Calculated properties

Rb4AgCl5 (Immm, No. 71) / PW91 / average electron effective mass: 0.56 m_0
CuGa2Al3O8 (P1, No. 1) / BLYP / average electron effective mass: 0.59 m_0